Mg4Pt2AlSi in P-6m2
functional: DFT-r2SCAN
volume-normalized absorption cross section of a small nanosphere in water (400–700 nm): 16 μm²/μm³
volume-normalized absorption cross section of a small nanosphere in water (700–1350 nm): 5.5 μm²/μm³

HfAuGa in P-6m2
functional: DFT-r2SCAN
volume-normalized absorption cross section of a small nanosphere in water (400–700 nm): 11 μm²/μm³
volume-normalized absorption cross section of a small nanosphere in water (700–1350 nm): 3.3 μm²/μm³

HfRuGa in P-62m
functional: DFT-r2SCAN
volume-normalized absorption cross section of a small nanosphere in water (400–700 nm): 9.9 μm²/μm³
volume-normalized absorption cross section of a small nanosphere in water (700–1350 nm): 2.7 μm²/μm³

Eu2SiN3 in Cmce
functional: DFT-r2SCAN
volume-normalized absorption cross section of a small nanosphere in water (400–700 nm): 6.3 μm²/μm³
volume-normalized absorption cross section of a small nanosphere in water (700–1350 nm): 1.8 μm²/μm³

BaCa10Mg2 in Fmmm
functional: DFT-r2SCAN
volume-normalized absorption cross section of a small nanosphere in water (400–700 nm): 82 μm²/μm³
volume-normalized absorption cross section of a small nanosphere in water (700–1350 nm): 5.1 μm²/μm³

YRhZnGe2 in I-4m2
functional: DFT-r2SCAN
volume-normalized absorption cross section of a small nanosphere in water (400–700 nm): 16 μm²/μm³
volume-normalized absorption cross section of a small nanosphere in water (700–1350 nm): 5.3 μm²/μm³

ZnAs4 in P21/c
functional: DFT-r2SCAN
volume-normalized absorption cross section of a small nanosphere in water (400–700 nm): 6.7 μm²/μm³
volume-normalized absorption cross section of a small nanosphere in water (700–1350 nm): 1.6 μm²/μm³

HfIn in P2/m
functional: DFT-r2SCAN
volume-normalized absorption cross section of a small nanosphere in water (400–700 nm): 13 μm²/μm³
volume-normalized absorption cross section of a small nanosphere in water (700–1350 nm): 5.6 μm²/μm³

Hf2Ga5 in P4/mbm
functional: DFT-r2SCAN
volume-normalized absorption cross section of a small nanosphere in water (400–700 nm): 12 μm²/μm³
volume-normalized absorption cross section of a small nanosphere in water (700–1350 nm): 4.0 μm²/μm³

EuOs2P2 in I4/mmm
functional: DFT-r2SCAN
volume-normalized absorption cross section of a small nanosphere in water (400–700 nm): 15 μm²/μm³
volume-normalized absorption cross section of a small nanosphere in water (700–1350 nm): 7.2 μm²/μm³

CrNiRuAl in F-43m
functional: DFT-r2SCAN
volume-normalized absorption cross section of a small nanosphere in water (400–700 nm): 11 μm²/μm³
volume-normalized absorption cross section of a small nanosphere in water (700–1350 nm): 3.6 μm²/μm³

Ti2Pd2Au2InAl in P-4m2
functional: DFT-r2SCAN
volume-normalized absorption cross section of a small nanosphere in water (400–700 nm): 13 μm²/μm³
volume-normalized absorption cross section of a small nanosphere in water (700–1350 nm): 6.9 μm²/μm³

Hf3InCN in P-3m1
functional: DFT-r2SCAN
volume-normalized absorption cross section of a small nanosphere in water (400–700 nm): 16 μm²/μm³
volume-normalized absorption cross section of a small nanosphere in water (700–1350 nm): 5.1 μm²/μm³

Rh2CuSn2 in Pmma
functional: DFT-r2SCAN
volume-normalized absorption cross section of a small nanosphere in water (400–700 nm): 19 μm²/μm³
volume-normalized absorption cross section of a small nanosphere in water (700–1350 nm): 6.5 μm²/μm³

Zr4CuInN2 in P-6m2
functional: DFT-r2SCAN
volume-normalized absorption cross section of a small nanosphere in water (400–700 nm): 16 μm²/μm³
volume-normalized absorption cross section of a small nanosphere in water (700–1350 nm): 4.6 μm²/μm³

BaIrGa in P4/nmm
functional: r²SCAN+rVV10
volume-normalized absorption cross section of a small nanosphere in water (400–700 nm): 17 μm²/μm³
volume-normalized absorption cross section of a small nanosphere in water (700–1350 nm): 4.4 μm²/μm³

LaAu2ZnGe in I-4m2
functional: DFT-r2SCAN
volume-normalized absorption cross section of a small nanosphere in water (400–700 nm): 18 μm²/μm³
volume-normalized absorption cross section of a small nanosphere in water (700–1350 nm): 4.7 μm²/μm³

Nd2Mn3Cu9As7 in P-6
functional: DFT-r2SCAN
volume-normalized absorption cross section of a small nanosphere in water (400–700 nm): 12 μm²/μm³
volume-normalized absorption cross section of a small nanosphere in water (700–1350 nm): 2.9 μm²/μm³

Sc2MoC2 in C2/c
functional: DFT-r2SCAN
volume-normalized absorption cross section of a small nanosphere in water (400–700 nm): 16 μm²/μm³
volume-normalized absorption cross section of a small nanosphere in water (700–1350 nm): 8.0 μm²/μm³

Sr2CuIO6 in I4/m
functional: DFT-r2SCAN
volume-normalized absorption cross section of a small nanosphere in water (400–700 nm): 18 μm²/μm³
volume-normalized absorption cross section of a small nanosphere in water (700–1350 nm): 8.3 μm²/μm³

MgPd4Pt3 in C2/m
functional: DFT-r2SCAN
volume-normalized absorption cross section of a small nanosphere in water (400–700 nm): 15 μm²/μm³
volume-normalized absorption cross section of a small nanosphere in water (700–1350 nm): 3.1 μm²/μm³

V2CoGa in P4/mmm
functional: DFT-r2SCAN
volume-normalized absorption cross section of a small nanosphere in water (400–700 nm): 12 μm²/μm³
volume-normalized absorption cross section of a small nanosphere in water (700–1350 nm): 4.7 μm²/μm³

Ca2ZnSn in Amm2
functional: DFT-r2SCAN
volume-normalized absorption cross section of a small nanosphere in water (400–700 nm): 22 μm²/μm³
volume-normalized absorption cross section of a small nanosphere in water (700–1350 nm): 5.8 μm²/μm³

ScMgIn2 in P4/mmm
functional: DFT-r2SCAN
volume-normalized absorption cross section of a small nanosphere in water (400–700 nm): 15 μm²/μm³
volume-normalized absorption cross section of a small nanosphere in water (700–1350 nm): 4.4 μm²/μm³